pristine Si(100) in the p(2×2) asymmetric-dimer structure, one impact of a neutral 25 eV Xe atom, incident along the normal, aimed at a point 0.1 Å from the highest Si atom, on a line that passes 0.10 Å from Si at the top and 1.82 Å from Si 1.4 Å below the top, slab at 0 K by r²SCAN molecular dynamics (remark: the slab is thin for this impact; one trajectory, not a mean) -> final KE of the retained atoms (t = 593 fs) 4.82 eV, ΔPE at the last time step (593 fs) 8.79 eV, energy lost to the surrounding solid (modeled as damping) by the end of the simulation at 593 fs 7.83 eV
self-supported h-BN sheet one atomic layer thick, one impact of a neutral 5 eV F atom, incident along the normal, aimed at a point 0.1 Å from the highest B atom, on a line that passes 0.10 Å from B at the top and 1.38 Å from N at the top, slab at 0 K by r²SCAN molecular dynamics (remark: an atom too slow to escape was removed all the same; one trajectory, not a mean) -> final KE of the retained atoms (t = 148 fs) 2.42 eV, ΔPE at the last time step (148 fs) 2.17 eV, energy lost to the surrounding solid (modeled as damping) by the end of the simulation at 148 fs 0.21 eV
β-Si$_3$N$_4$ (0001) with 6.0 NH$_2$ and 6.0 NH per square nanometre, in which 4.0 NH$_2$ per square nanometre have been exchanged for Cl, one impact of a neutral 25 eV Ar atom, incident along the normal, aimed at a point 0.1 Å from the highest Si atom, on a line that passes 0.53 Å from H 0.8 Å above the top and 0.93 Å from N at the top, slab at 0 K by r²SCAN molecular dynamics (remark: the total energy wasn't well conserved; one trajectory, not a mean) -> final KE of the retained atoms (t = 254 fs) 6.18 eV, ΔPE at the last time step (254 fs) 5.58 eV, energy lost to the surrounding solid (modeled as damping) by the end of the simulation at 254 fs 9.00 eV